formula; symmetry; system; method; remark; CBM depth below vacuum [eV]; lab value
ordered CuIn0.5Ga0.5Se2 (1 0 3); I-42m, #121; top layer a half-occupied layer of Cu, then Se, from the bulk band edges; HSE06; -; 4.67; -
PbS; Cmcm; (131) surface, ending in Pb over S, from the bulk band edges; r²SCAN+rVV10; -; 3.62; PbS (Fm-3m): electron affinity = 4.6 eV (300 K)
Ag3O4P (1 1 -1); C2/c, #15; top layer a half-occupied layer of Ag, then O, from the bulk band edges; HSE06; -; 4.70; -
Ca3Mo2O7 (1 1 0); Cc, #9; top layer O (out of CaO), then Ca (out of CaO) and MoO2, from the bulk band edges; r²SCAN+U; -; 2.48; -
half-Heusler BiNiTm (1 0 0); -; top layer TmBi, then Ni, from the bulk band edges; r2SCAN; 4f levels left out; 3.12; -
Ba2CuGe2O7; P-421m; (201) surface, ending in O over O, O, O, Ge, Ge and Ba2O, from the bulk band edges; r2SCAN; -; 4.83; -
CN6Si4Y2 (0 1 0); P21/c, #14; top layer Si, then 2 N, from the bulk band edges; HSE06; -; 0.30; -
ordered BeSn0.5Si0.5P2 (1 0 1); I-4, #82; top layer P, then Be and P, from the bulk band edges; HSE06; -; 3.94; -
2H-CuO2Sc (21-30); -; top layer CuO2, then 2 Sc, from the bulk band edges; r2SCAN; -; 1.95; -
O3Ti2 (1 0 3); Immm, #71; top layer TiO, then O, from the bulk band edges; r²SCAN+U; -; 2.29; -
Al2TeO6; P42/mnm; (110) surface, ending in 3 O over Al4Te2O6, from the bulk band edges; r2SCAN; -; 5.38; -
B2S4Sr (0 0 1); P21/c, #14; top layer Sr, then BS, from the bulk band edges; HSE06; -; 2.09; -